Computed values

(0001) surface of β-Si₃N₄ terminated by NH₂ (6.0 nm⁻²) and NH (6.0 nm⁻²), etch step (*N)2(*NH)SiF + H2O(g) → (*N)2SiF(OH)···*NH2 (H2O adding across the Si-N back bond (to *NH); biaxially strained by +2%), supercell cross-section 1.56 nm² by r²SCAN+rVV10 (remark: charges from the smooth valence density) → Bader charge on the reacting Si in the TS 3.14 e, Bader charge on the reacting N in the TS -1.92 e, Bader charge on the reacting O in the TS -1.41 e, Bader charge on the reacting H in the TS 0.58 e
tetragonal BaTiO₃ [P4mm, No. 99], point defect Fᵢ by DFT-HSE06 (remark: the perfect host is probably unstable at 0 K; a lower state may be missing; the host's gap is unsure; this method missed its lab check) → transition level (+/-) above Ev 2.32 eV, transition level (+/-) below Ec 1.05 eV
electron-impact cracking of BiH₃ gas to BiH₂⁺ + H + 2e⁻ by r²SCAN-D4//ωB97X-D3(BJ) (remark: not checked against measurements) → thermochemical threshold at 0 K 10.80 eV
amorphous TiO₂ with 4.1 OH per 100 Å² of surface, reaction O-[C5H13O2Si]* + MoCl5 → O-MoCl4* + [C5H13O2Si]Cl* at a full inhibitor layer of trimethoxy(propyl)silane (bound by Si(nPr)(OMe)3 + H* → SiC5H13O2* + CH4O; 2.0 per nm²), less one molecule per cell,, simulation cell cross-section 1.46 nm² by optB88-vdW//r²SCAN+rVV10 (remark: not checked against measurements; one patch of a glass that a learned potential made) → energy change of reaction from isolated reactants to adsorbed products -1.31 eV
L10 PtCd, J ∥ [001] on (110), single crystal, Fuchs-Sondheimer-type diffuse surfaces with p = 0 by r²SCAN + a Boltzmann size-effect model (remark: not checked against measurements; its bulk resistivity comes from a calculation that missed its lab check) → resistivity at 295 K for a film thickness of 5 nm 8.42 μΩ cm, resistivity at 295 K for a film thickness of 10 nm 6.03 μΩ cm, resistivity at 295 K for a film thickness of 20 nm 4.55 μΩ cm
W [Im-3m, No. 229], freestanding 1.19-nm-thick (111)-oriented thin film, 13-atomic-layer film with current flowing along [1-21] at 300 K by RPBE on rescaled r²SCAN geometries (remark: not checked against measurements) → width-normalised Sharvin conductance GSh/W 7.29 G₀/nm, ballistic conductance per unit cross-sectional area 0.471 ×10¹⁵ S/m², conductance per unit cross section relative to bulk in the ballistic limit 0.551, conductivity relative to bulk at the same constant relaxation time 0.247
SiF₃I(ads) → SiF₃(ads) + I(ads) on Si-terminated NiSi₂(111) by r²SCAN+rVV10//rev-vdW-DF2 (remark: the same calculation in rev-vdW-DF2 missed its lab check) → forward barrier Ea,fwd, referenced to the adsorbed reactant 0.42 eV, ETS − E(gas-phase reactant) 0.05 eV
single W adatom on S-covered Cu(111) (θ_S = 0.25 ML) by r²SCAN+rVV10 (remark: the added element's arrangement is assumed) → nearest-neighbor S distance at the lowest-energy site 2.24 angstrom, had at the global-minimum site (zero at the clean surface's outermost atom) 0.22 angstrom, Bader charge at the most stable site 1.43 e, Hirshfeld spin moment (absolute value) of the adsorbed atom at its global-minimum adsorption site 0.00 μB
HCN(ads) → CN(ads) + H(ads) on hexagonal MoSi₂(10-11) (Si termination) by harmonic transition-state theory on optB88-vdW//rev-vdW-DF2 (remark: the same calculation in rev-vdW-DF2 missed its lab check on barriers; the surface itself rearranges; no saddle, as the path falls straight to the products) → log10 of the forward rate coefficient in s⁻¹ at 200 °C 1.9, log10 of the forward rate coefficient in s⁻¹ at 300 °C 4.2, log10 of the forward rate coefficient in s⁻¹ at 400 °C 5.8, log10 of the site-normalized backward rate constant in s⁻¹ at unit coverages, 300 °C 5.1, log₁₀ of the surface reaction probability per collision from the gas phase at 300 °C 0.0
one Pb atom on free-standing graphene with a Stone-Wales defect by RPBE on r²SCAN+rVV10 geometries (remark: the same calculation in r2SCAN+rVV10 missed its lab check) → binding energy at the most stable site, relative to the free atom (positive = bound) 0.58 eV, energy of the transition state for crossing the sheet, with the free atom as zero 7.90 eV, energy relative to an adatom on the pristine sheet at its deepest site -0.61 eV, energy difference between the penetration transition state and an adatom on the pristine sheet, positive if the transition state is higher 7.87 eV
gas-phase dissociative electron attachment e⁻ + TiCl(OEt) → Ti(OEt) + Cl⁻ by r²SCAN-D4//ωB97X-D3(BJ) (remark: not checked against measurements; a ground state's spin is unsure) → thermochemical threshold at 0 K 1.73 eV
reaction iPr-dad* → 2 CH3CH(CH3)NCH* on Al/Ni-terminated NiAl(110), iPr-dad: 1,4-diisopropyl-1,4-diazabutadiene by harmonic transition-state theory on optB88-vdW//rev-vdW-DF2 (remark: the same calculation in rev-vdW-DF2 missed its lab check on barriers) → log10 of the forward rate coefficient in s⁻¹ at 200 °C 4.2, log10 of the forward rate coefficient in s⁻¹ at 300 °C 5.7, log10 of the forward rate coefficient in s⁻¹ at 400 °C 6.7, log10 of the site-normalized backward rate constant in s⁻¹ at unit coverages, 300 °C 6.2, log₁₀ of the surface reaction probability per collision from the gas phase at 300 °C 0.0
gas-phase dissociative electron attachment e⁻ + As(OMe) → As⁻ + OCH3 by ωB97M-V//ωB97X-D3(BJ) (remark: not checked against measurements) → thermochemical threshold at 0 K 1.89 eV
CH adsorbed on Mo(111) by rev-vdW-DF2 → q_Bader(ads) -1.03 e, adsorption-induced work function shift Δφ for a surface area of 1.2 nm² per adsorbate -0.08 eV, ω_max of the adsorbate (harmonic) 2900 cm-1
amorphous Al₂O₃ with 7.2 OH per 100 Å² of surface, Mo(CO)6 adsorbed on a full inhibitor layer of butyltrihydroxysilane (bound by Si(nBu)(OH)3 + OH* → SiC4H11O3* + H2O; 3.6 per nm²), less one molecule per cell,, 1.11 nm² slab cell, gas phase at 10 Pa by transition-state theory on ωB97M-V//r²SCAN+rVV10 (remark: not checked against measurements; one patch of a glass that a learned potential made; the reference layer relaxed to a lower form; the slab has a lower form; with estimated vibrations) → log10 θ_mol,eq (fractional, non-reactive) at 250 °C -5.6
unsupported 6-cation-layer slab model of the rutile (P42/mnm) GeO₂ (101) surface, εxx = εyy = -2%, clean slab by r²SCAN+rVV10 (remark: not checked against measurements) → ⟨M–O⟩ bond length of 2-coordinated surface O atoms 1.80 angstrom, mean net Bader charge of surface O coordinated to 2 metal atoms -1.20 e, ⟨M–O⟩ bond length of 3-coordinated surface O atoms 1.95 angstrom, mean net Bader charge of surface O coordinated to 3 metal atoms -1.26 e
a-InGaZnO (In:Ga:Zn = 3:1:1), In atom (neighbours O at 2.11, 2.12, 2.17, 2.18 and 2.22 Å; nearest metal Ga at 3.00 Å; 2.24 Å from the defect) at an O vacancy (charge +1; the missing O was bonded to 4 In; nearest metals In at 2.1 Å, In at 2.2 Å, In at 2.6 Å, In at 2.6 Å and In at 3.7 Å) by HSE06 on r²SCAN geometries (remark: not checked against measurements; a learned potential made the glass; the structure isn't a minimum in HSE06; it may ionize in a larger cell; this method's Ga and In couplings were 30 to 70% too small in two measured radicals; the isotropic part lacks core polarization; this form is never the stable one in HSE06) → isotropic hyperfine interaction with the indium-115 nucleus 853 MHz, ¹¹⁵In hyperfine interaction along the principal axis of weakest coupling 827 MHz, ¹¹⁵In HFCC (intermediate-magnitude principal component) 828 MHz, principal value of A(¹¹⁵In) with the largest magnitude 905 MHz
otherwise bare GaN(10-10), reaction Cl* + H* → HCl(g) (recombinative desorption) at two bonded surface atoms (Ga-Cl and N-H), periodic surface cell, 1.32 nm² by ωB97M-V//r²SCAN+rVV10 (remark: r2SCAN+rVV10 missed its lab check on barriers; no saddle was found) → reaction barrier 3.22 eV
bare ruthenium(0001), bis(cyclopentadienyl)ruthenium adsorbed on a full inhibitor layer of butylphosphonic acid (bound by BuPO3H2 → PC4H10O3* + ½ H2; 5.7 per nm²), less one molecule per cell,, simulation cell cross-section 1.57 nm² by optB88-vdW//r²SCAN+rVV10 (remark: not checked against measurements; the reference layer relaxed to a lower form) → molecular ΔE_ads (negative for binding) -0.65 eV
aqueous cleavage of the Sb-O bond of Sb(OH)2-OSb(OH)2 (a cluster model of the native oxide of a III-V compound of Sb) by HCl, 3 additional explicit water molecules, 1 M preassociated etchant, associative pathway by r²SCAN-D4/SMD//B3LYP-D4 (remark: this method missed its lab check) → ΔG‡ at 25 °C (maximum rise in G from the reactants or any prior on- or off-path minimum) 16.2 kJ/mol, log10 of the reaction rate per bond in 1/s from the Eyring equation at 25 °C with the preassociated etchant complex at 1 M 9.9
MgAl₂O₄ (amorphous), reaction Mg-O + H2O → Mg-OH + H-O of one molecule with one Mg-O bond, attack at Mg in 5-fold O coordination, breaking a typical 2.05 Å bond to O, which has 3 Al and 1 Mg nearest neighbors and bond angles of 96°, 111° and 114° with that bond by PBE0-D3(BJ) on r²SCAN+rVV10 geometries (remark: the same calculation in r2SCAN+rVV10 missed its lab check on reaction energies; a learned potential made the glass; other bonds change too; the search is unsure in glasses with a metal; the attacked bond doesn't fully break) → net reaction energy E_rxn (reference: molecule in vacuum and empty glass matrix, negative values favorable) 0.58 eV
a-InGaZnO (In:Ga:Zn = 3:1:2), Zn atom (bonded to 4 O at 1.92 to 2.12 Å), pristine, quenched model 7 by r²SCAN with semicore states (remark: such values missed their lab check; a learned potential made the glass) → ⁶⁷Zn NQCC (C_Q) -28.8 MHz
elementary step Ir(CH₂CHCH₂)₂* + H* → Ir(CH₂CHCH₂)* + CH₃CHCH₂* on Ir(211) by RPBE//rev-vdW-DF2 → ETS − EIS, with the reactants adsorbed separately as the initial state 1.19 eV
clean Si(001)-(2×1) with one P substituted at the closest like top-layer site that is not bonded to the reaction site, reaction PH3(g) → PH2* + H* (dissociative adsorption) at the two atoms of one dimer (bare Si and bare Si), periodic surface cell, 2.36 nm² by r²SCAN+rVV10 (remark: the adsorbed state is at another site) → zero-point energy correction to the activation energy from the adsorbed state -0.09 eV, ZPE correction to the adsorption energy of the unreacted adsorbed state 0.09 eV